iron phosphate in C222_1; HSE06 hybrid DFT; computed Eg (direct) 4.31 eV
Cs3HoEr2Te6 in C2/m; HSE06 hybrid DFT (remark: 4f levels left out); computed Eg (direct) 2.58 eV; computed Eg (with SOC) 1.59 eV; computed minimum direct band gap with spin-orbit coupling 2.39 eV
Cs2NaAsS4 in C2/m; HSE06 hybrid DFT; computed Eg (direct) 3.10 eV; computed Eg (with SOC) 3.10 eV
CuMn2O6 in P-31m; HSE06 hybrid DFT; computed Eg (direct) 1.34 eV
BaSrCu2O4 in Amm2; HSE06 hybrid DFT; computed Eg (direct) 3.25 eV
ordered Cd0.2Zn0.8Te0.8Se0.2 in Imm2; HSE06 hybrid DFT; computed Eg (direct) 2.03 eV; computed Eg (with SOC) 1.77 eV; computed minimum direct band gap with spin-orbit coupling 1.77 eV
MgNi2O4 in P-1; HSE06 hybrid DFT; computed Eg (direct) 2.09 eV
K2MgHfS4 in P2/m; HSE06 hybrid DFT; computed Eg (direct) 2.34 eV; computed Eg (with SOC) 2.30 eV; computed minimum direct band gap with spin-orbit coupling 2.30 eV
Tl2UF7 in C2/c; HSE06 hybrid DFT; computed Eg (direct) 3.66 eV
C3H20Cl2N2O5Pt in P-1; HSE06 hybrid DFT; computed Eg (direct) 3.75 eV; computed Eg (with SOC) 3.75 eV; computed minimum direct band gap with spin-orbit coupling 3.75 eV
Tl5OCl2F in Cmc2_1; r2SCAN+rVV10; computed Eg (direct) 1.96 eV; computed Eg (with SOC) 1.61 eV
ZnHfF6 in Fm-3m; HSE06 hybrid DFT; computed Eg (direct) 9.19 eV; computed Eg (with SOC) 8.57 eV; computed minimum direct band gap with spin-orbit coupling 9.18 eV